When Ba2Au (Amm2) is calculated with DFT-r2SCAN, the calculated band gap E_g is 0.00 eV.
When NaAlSe2 (C2) is calculated with LDA (VWN), the calculated band gap E_g is 2.46 eV.
When ordered Ge0.4375Si0.5625 (P3m1) is calculated with DFT-PBEsol, the calculated band gap E_g is 0.16 eV.
We ran AM05 on Ca3SnSe4 (P4/mmm) (at 2 GPa) and found that its calculated band gap E_g is 0.21 eV.
When thallous selenide (P-3m1) (on the lattice of In2Se) is calculated with DFT (LDA), the calculated band gap E_g is 0.00 eV.
When Ag3BiS4 (I-42m) is calculated with DFT-HSE06 (remark: doubtful), the calculated band gap E_g is 0.24 eV.
We ran HISS on ScCu2Zn (Fm-3m) (on the lattice of ScAu2Zn) and found that its calculated band gap E_g is 0.00 eV.
We ran DFT-PBEsol on AgRh2Si (P4/mmm) and found that its calculated band gap E_g is 0.00 eV.
Experiment gives ZnSiAs2 (I-42d) a band gap of 1.7 eV (chalcopyrite, 300 K, direct). When chalcopyrite zinc silicon arsenide is calculated with DFT-HSE06, the calculated band gap E_g is 1.82 eV.
We ran rSCAN on Ga3Al3P4As2 (Pmm2) and found that its calculated band gap E_g is 1.68 eV.
We ran DFT-HSE06 on Rb5AuO2Te (P4/mmm) (on the lattice of K5AuO2Te) and found that its calculated band gap E_g is 2.32 eV.
We ran DFT (LDA) on NbRuCu2 (P4/mmm) and found that its calculated band gap E_g is 0.00 eV.
We ran DFT-HSE06 on Mg2Co3As (R-3m) and found that its calculated band gap E_g is 0.00 eV.
When Co7In (Fm-3m) is calculated with DFT-HSE06 (remark: doubtful: the cell isn't fully relaxed), the calculated band gap E_g is 0.00 eV.
We ran PBE0 on In4Ga3P3As4 (R3m) (+1.5% uniaxial strain along [0001]) and found that its calculated band gap E_g is 1.20 eV.
We ran TASK on MgZn2Te3 (Cmc21) and found that its calculated band gap E_g is 3.39 eV.
When BaIn2 (P63/mmc) is calculated with vdW-DF3-opt2, the calculated band gap E_g is 0.00 eV.
When La2SnPbO2 (P4mm) is calculated with DFT-HSE06, the calculated band gap E_g is 0.00 eV.
We ran B1WC on SrCd2Br5Cl (Cm) and found that its calculated band gap E_g is 4.13 eV.
We ran DFT-HSE06 on Sr2PbS3 (P-3m1) and found that its calculated band gap E_g is 2.78 eV.
As measured, AgGaO2 (R-3m) has a band gap of 2.38 eV (α, delafossite). We ran RS-DDH on alpha-silver gallium oxide (R-3m) and found that its calculated band gap E_g is 2.23 eV.
We ran DFT (LDA) on CaHfNbIr2 (I-4m2) (on the lattice of CaTiNbIr2) and found that its calculated band gap E_g is 0.00 eV.
We ran DFT-HSE06 on NaAgGa2S2Te2 (C2) (on the lattice of NaAgAl2S2Te2) and found that its calculated band gap E_g is 2.27 eV.
When delta-tungsten mononitride (P-6m2) (+1% biaxial strain in the (10-10) plane) is calculated with DFT-HSE06, the calculated band gap E_g is 0.00 eV.